Computed values

Crystal  Symmetry  System  Functional  Result
Sn4S5Se3  Cm  -  PET-OMAD-S (machine-learned potential)  lowest optical-branch frequency at the BZ center (negative for an imaginary mode) 53.55 cm-1
ZnO  -  -0.5% uniaxial strain along [0001]  DFT-PBE  lowest optical-branch frequency at the BZ center (negative for an imaginary mode) 92.02 cm-1
BN  Fmm2  -1.5% biaxial strain in the (010) plane  GFN1-xTB (tight binding)  lowest optical-branch frequency at the BZ center (negative for an imaginary mode) 614.8 cm-1
LaScB4C4  P4/m, No. 83  -  MACE-MPA-0 (machine-learned potential)  lowest optical-branch frequency at the BZ center (negative for an imaginary mode) -82.92 cm-1
Ti2NbTaSi8  Pmm2, No. 25  -  PET-OMat-S (machine-learned potential)  lowest optical-branch frequency at the BZ center (negative for an imaginary mode) 65.40 cm-1
GaAlSeS  P3m1, No. 156  +1.2% biaxial strain in the (0001) plane  PBE+D3(BJ)  lowest optical-branch frequency at the BZ center (negative for an imaginary mode) 25.21 cm-1; average high-frequency dielectric constant 6.712; n_avg (long-wavelength limit, mean over directions) 2.591
rutile PbO2  -  -  SevenNet-l3i5 (machine-learned potential)  lowest optical-branch frequency at the BZ center (negative for an imaginary mode) 71.05 cm-1
Pb4MgSnTe6  P-3m1, No. 164  -  MACE-MPA-0 (machine-learned potential)  lowest optical-branch frequency at the BZ center (negative for an imaginary mode) 24.50 cm-1